Computed values

Compound & Space group & Case & Theory & Remark & Result \\
\hline
Ge$_3$Sn$_2$Pb$_3$ & Fmm2 & - & SevenNet-l3i5 (machine-learned potential) & - & volume 34.3 Å³/atom \\
Ni$_4$AgPdSn$_8$ intermetallic & C2/m & - & GGA-PBEsol & - & formation energy -0.28 eV atom⁻¹ \\
LaZnAl intermetallic & Pnma & (110)-oriented surface, 7.9 Å thin film & vdW-DF3-opt1 & - & workfunction 3.25 eV \\
Mn$_3$CoSi$_4$ (manganese cobalt silicide) & R3 & - & GGA-PBEsol & - & density of states within about 0.4 eV of the Fermi energy 0.814 states/eV per atom; spin polarization around the Fermi energy -4.88 %; maximum site-projected spin moment 0.512 μ_B \\
HfSn2Pt2S10 & P3m1 & Ga substituting for Sn (site 1 of 2), 1 in 6 & GAM & - & theoretical width of the largest electronic gap close to E$_F$ 0.598 eV; theoretical E$_{gap}$ (HOMO-LUMO) 0.000 eV \\
PdCr$_2$Te$_4$ (palladium chromium telluride) & I4$_1$/amd & Ti$_{Cr}$, 1-in-8 replacement & HSE & doubtful: it includes the strain energy of another functional's geometry & energy of substitution -1.08 eV \\
Na$_2$Tl$_3$Br$_5$ (sodium thallium bromide) & C2/m & (100)-oriented surface, 12.7 Å thin film & HSE & - & EA 2.64 eV \\
TiPtSi$_2$ (titanium platinum silicide) & Pmn2$_1$ & (100)-oriented surface, 10.0 Å thin film & r²SCAN+SOC & - & density of states within about 0.2 eV of the Fermi energy 0.448 states/eV per atom \\
HfZrS$_4$ (hafnium zirconium sulfide) & C2/m & - & HSE06+D3 & - & volume 23.0 Å³/atom \\
CaAg$_2$Zn$_2$ intermetallic & I4/mmm & Va$_{Zn}^{×}$, 25-atom supercell, elemental reference states & HSE & doubtful: it includes the strain energy of another functional's geometry & defect formation energy 0.61 eV \\
SrAu3Ge & C2/m & neutral Sr vacancy, 30-atom cell & r²SCAN & - & average outward breathing displacement of the defect's nearest neighbours -0.008 Å; largest displacement magnitude among host-lattice atoms 0.162 Å \\
VSbO5 & C2/c & - & r²SCAN+D3(BJ)-ATM & - & theoretical width of the largest electronic gap close to E$_F$ 2.367 eV; theoretical E$_{gap}$ (HOMO-LUMO) 2.367 eV \\
Sr2TaN3 & C2/c & - & HSE & - & theoretical E$_g$ 3.53 eV \\
Ta$_8$Nb$_2$C$_5$ (tantalum niobium carbide) & P$\bar{1}$ & Mn$_{Ta}$ (site 1 of 4), 1-in-16 replacement & HSE & - & density of states within about 0.4 eV of the Fermi energy 0.225 states/eV per atom; spin polarization around the Fermi energy 16.14 %; total spin magnetic moment of the cell 3.31 μ_B; maximum site-projected spin moment 3.726 μ_B \\
Sc$_7$Co$_2$S$_2$ (scandium cobalt sulfide) & Imm2 & (010)-oriented surface, 6.8 Å thin film & PBEsol+DMFT & - & maximum long-time d-shell magnetic moment in the paramagnetic phase 0.090 μ_B; maximum equal-time d-shell moment 1.378 μ_B; quasiparticle mass enhancement factor m*/m$_b$ 1.034 \\
YRh2Bi2 & Pmmn & - & PET-MAD-S 1.6 (machine-learned potential) & - & formation energy -0.52 eV atom⁻¹ \\
MgCu$_2$Se$_2$ (magnesium copper selenide) & R$\bar{3}$m & (11$\bar{2}$0)-oriented surface, 7.8 Å thin film & r²SCAN+D3(BJ)-ATM & - & EA 3.85 eV \\
Ga$_3$Al$_2$N$_3$Sb$_2$ & Cm & - & DFT-LDA & - & theoretical E$_g$ 0.00 eV \\
Li$_3$CeBiAs (lithium cerium bismuth arsenide) & C2/m & - & r²SCAN & doubtful: it includes the strain energy of another functional's geometry & enthalpy of mixing ΔH$_{mix}$ from the P$\bar{3}$m1 end members Li$_3$CeAs$_2$ and Li$_3$CeBi$_2$ 22.59 meV per atom \\
tetragonal MoO$_2$(101) surface & - & 7.8 Å thin film & DFT-LDA & doubtful: it includes the strain energy of another functional's geometry & specific surface energy 0.88 J/m² \\
Hf$_2$Sn$_2$PtSe$_{10}$ (hafnium tin platinum selenide) & Cm & - & rev-vdW-DF2 & - & theoretical E$_g$ 0.71 eV \\
NaCu4S4 & P-3m1 & (11-20) surface, 5.6 Å film & r²SCAN & - & average nearest-neighbor distance ⟨d$_{NN}$⟩ 2.231 Å; z$_{max}$ − z$_{min}$ of the slab's atomic positions 4.343 Å; shortest nearest-neighbor distance 2.036 Å \\
Ti3NbCo8 & Cm & neutral Ti vacancy (next to 12 Co, 3 Nb and 1 Ti), 36-atom cell & GGA-PBEsol & - & density of states within about 0.4 eV of the Fermi energy 1.384 states/eV per atom \\
Cd$_2$Hg$_2$Zn$_4$Se$_7$S & Pm & - & GGA-PBEsol & - & volume 25.0 Å³/atom \\
AgCu4Al3 & Pmma & neutral Al-on-Ag antisite, 32-atom cell, from the pure elements & r²SCAN+SOC & doubtful: it includes the strain energy of another functional's geometry & defect formation energy -0.44 eV \\
Hf$_2$ZrSnS$_8$ (hafnium zirconium tin sulfide) & C2/m & sheet, 3-layer-thick film & r²SCAN+D3(BJ)-ATM+SOC & - & cleaving energy 0.27 J/m² \\
Mg5ZnGa2 & P63/mmc & - & r²SCAN & - & density of states within about 0.4 eV of the Fermi energy 0.250 states/eV per atom \\
Ge$_5$Si$_9$C$_2$ & Pmm2 & Ga$_{Ge}$ (next to 1 C), 1-in-20 replacement & r²SCAN & - & density of states within about 0.4 eV of the Fermi energy 0.075 states/eV per atom \\
Rb$_2$PdH$_4$ (rubidium palladium hydride) & I4/mmm & - & HISS & - & theoretical E$_g$ 4.31 eV \\
Pb$_7$STe$_6$ & P$\bar{1}$ & Pb$_{Te}^{×}$ (site 2 of 3), 28-atom supercell, elemental reference states & r²SCAN & - & defect formation energy 2.40 eV \\
Y$_8$Ru intermetallic & P$\bar{6}$2m & Va$_{Y}^{×}$ (14-fold site), periodic cell with 27 atoms & HSE & - & density of states within about 0.4 eV of the Fermi energy 0.961 states/eV per atom \\
Li$_4$Ba$_3$Bi$_4$ intermetallic & C2/m & Li$_{i}^{×}$, periodic cell with 33 atoms & EV93 & - & density of states within about 0.4 eV of the Fermi energy 0.126 states/eV per atom \\